DFT results

## Pb₃Si₂C in I4̄m2, neutral silicon-site vacancy, 30-atom cell, from the pure elements
MACE-MPA-0 (machine-learned potential) results
defect formation enthalpy ΔHf: -0.7 eV

## ordered Si₀.₅Ge₀.₅ in P2₁, neutral silicon-site vacancy (site 1 of 8), 32-atom cell, Ge-rich
LDA results
remark: doubtful: it includes the strain energy of another functional's geometry
defect formation enthalpy ΔHf: 3.5 eV

## titanium niobium aluminum carbide (TiNbAlC) in P6̄m2, neutral carbon-site vacancy, 32-atom cell, from the pure elements
r2SCAN results
defect formation enthalpy ΔHf: 3.4 eV

## ThCr2Si2-type KNi₂Se₂ in I4/mmm, neutral nickel-site vacancy, 25-atom cell, from the pure elements
SCAN results
remark: doubtful: it includes the strain energy of another functional's geometry
defect formation enthalpy ΔHf: 0.1 eV

## ordered Sn₀.₅Ge₀.₅S₀.₅Se₁.₅ in Pm, neutral antisite tin on the germanium sublattice (next to 1 S and 5 Se), 24-atom cell, from the pure elements
PBEsol+D3(BJ) results
remark: doubtful: it includes the strain energy of another functional's geometry
defect formation enthalpy ΔHf: -0.7 eV

## Mg8S4Se3Te in P3m1, neutral S interstitial, 48-atom cell, from the pure elements
PET-MAD-S 1.6 (machine-learned potential) results
defect formation enthalpy ΔHf: 1.0 eV

## ZrMoSe2Te2 in Pm, neutral Se vacancy (site 2 of 2), 24-atom cell, from the pure elements
rev-vdW-DF2 results
defect formation enthalpy ΔHf: 2.7 eV

## cesium platinum iodide (Cs₂PtI₆) in Fm3̄m, neutral platinum-site vacancy, 36-atom cell, from the pure elements
PBEsol results
remark: doubtful
defect formation enthalpy ΔHf: 3.3 eV

## antifluorite K₂S, neutral lithium interstitial, 24-atom cell, K-rich
WC results
remark: doubtful: it includes the strain energy of another functional's geometry
defect formation enthalpy ΔHf: 1.4 eV

## intermetallic TiMoCo₆ in P6̄m2, neutral hydrogen interstitial, 24-atom cell, from the pure elements
r2SCAN results
defect formation enthalpy ΔHf: 0.1 eV

## alpha-quartz GeO₂ in P3₂21, neutral germanium self-interstitial, 27-atom cell, Ge-rich
LDA results
remark: doubtful
defect formation enthalpy ΔHf: 2.0 eV

## Ni23B6 in Fm-3m, neutral Ni interstitial, 29-atom cell, B-rich
PET-OMat-S (machine-learned potential) results
defect formation enthalpy ΔHf: 1.6 eV

## gamma-GaSe in R3m, neutral Ga vacancy (site 1 of 2), 28-atom cell, Ga-rich
PET-OMat-S+D3(BJ) (machine-learned potential) results
defect formation enthalpy ΔHf: 2.1 eV

## zinc blende InN, neutral nitrogen-site vacancy, 32-atom cell, N-rich
PBEsol results
defect formation enthalpy ΔHf: 1.4 eV

## zircon-type YVO₄, neutral vanadium-site vacancy, 36-atom cell, from the pure elements
LAK results
remark: doubtful: it includes the strain energy of another functional's geometry
defect formation enthalpy ΔHf: 13.4 eV

## ordered Ge₀.₂₅Si₀.₇₅ in P2₁/m, neutral germanium-site vacancy (next to 3 Ge and 1 Si), 32-atom cell, Ge-rich
PBEsol results
remark: doubtful: it includes the strain energy of another functional's geometry
defect formation enthalpy ΔHf: 2.4 eV